Computed values

HfO2/Si(001) interface, O atom (bonded to 3 Hf at 2.10 to 2.14 Å; 3.4 Å from the defect's centre; 2.3 Å into the amorphous HfO2 from the interface) at a Si dangling bond (backed by three Si) with P in place of the Si (charge 0; 0.5 Å into the Si from the interface) in a stack | r2SCAN ΔSCF on HSE06 geometries (remark: atoms' shifts narrowly missed their lab check; one small model of the interface) | EB(O 1s, with defect) − EB(O 1s, same atom without defect) -0.01 eV
an O vacancy with added 2 F near the interface of Si4O5N2 on Si(001), 0.3 Å into the amorphous Si4O5N2 from interface 1 | r²SCAN (remark: one site in one model; not checked against measurements) | energy of passivation with F2 molecules as the source or sink of atoms (EF midway between the Si VBM and CBM, negative if exothermic) -8.48 eV | passivation reaction energy (negative if exothermic) from 2 HF, releasing H2 (Fermi level at mid-gap of Si) -2.85 eV